Simulation summary

formula & symmetry & case & functional & result \\
\hline
NiPtAu$_{2}$Sn$_{6}$ & P2$_{1}$/c & - & DFT-r2SCAN & EFG tensor eigenvalue V$_{zz}$ for Au 16.4 ×10²¹ V/m²; η of the EFG at Au 0.74; magnitude of C$_{Q}$(Au) 217 MHz; highest nuclear quadrupole resonance frequency of gold 118 MHz \\
Ba(O$_{2}$)$_{3}$ & C2/c & - & r²SCAN shifted to the HSE06 gap & direct absorption coefficient at 589 nm 7.0 per μm; η$_{max}$ of an ideal 0.5 μm thick solar cell (direct transitions only) 19.9 % \\
BaIr & P6$_{3}$/mmc & - & DFT-r2SCAN & visible light transmittance of a 10 nm film 40 % \\
BiAuF8 & P21/m & 197Au Mössbauer spectrum & r²SCAN+rVV10 & ΔE$_{Q}$(Au) 0.48 mm/s; EFG tensor eigenvalue V$_{zz}$ for Au 4.19 ×10²¹ V/m²; η of the EFG at Au 0.66 \\
RbGaCr$_{2}$O$_{8}$ & C2/m & T/K = 300 & DFT-r2SCAN & κ$_{L}$,a 1.3 W m-1 K-1; lattice thermal conductivity κ$_{l}$ in the b direction 2.3 W m-1 K-1; phonon thermal conductivity parallel to c 0.71 W m-1 K-1 \\
melt-quenched amorphous Ge–Te–Se (7 at.% Ge, 20 at.% Te and 73 at.% Se) & - & - & r²SCAN+rVV10 & formation energy per atom (E$_{form}$) 0.022 eV atom⁻¹ \\
Tb$_{4}$OsCl$_{4}$ & C2/c & 189Os Mössbauer spectroscopy & r²SCAN+rVV10 & Mössbauer quadrupole coupling of osmium 11.67 mm/s; EFG tensor eigenvalue V$_{zz}$ for Os 16.4 ×10²¹ V/m²; η of the EFG at Os 0.10 \\
1T-TaSe$_{2}$/ML MoSe$_{2}$ & - & - & r²SCAN+rVV10 & VL shift on addition of the two-dimensional layer -0.095 eV \\
Tl$_{3}$Np$_{2}$TiS$_{6}$ & C2/m & - & r²SCAN shifted to the HSE06 gap & direct absorption coefficient at 589 nm 16 per μm \\
CaV4O4(PO4)4 & P-1 & - & r²SCAN+U shifted to the HSE06 gap & direct absorption coefficient at 589 nm 6.3 per μm \\
KCa$_{2}$CeBr$_{8}$ & P2/m & - & r²SCAN+U shifted to the HSE06 gap & E$_{onset}$ (direct absorption, α = 1/μm) 5.86 eV; calculated absorption onset energy minus bandgap 1.02 eV; E$_{onset}$ (direct absorption, α = 10/μm) 7.50 eV; direct absorption coefficient at 589 nm 0.00 per μm; η$_{max}$ of an ideal 0.5 μm thick solar cell (direct transitions only) 0.0 % \\
NbFeNi & Imma & - & r²SCAN with spin–orbit coupling & μ$_{orb}$ of Nb (spins ∥ [0 1 0.41]) -0.001 μ_B; μ$_{orb}$ of Fe (spins ∥ [0 1 0.41]) 0.052 μ_B; μ$_{orb}$ of Ni (spins ∥ [0 1 0.41]) 0.032 μ_B; Fe orbital magnetic moment (spin quantization axis along a) 0.054 μ_B \\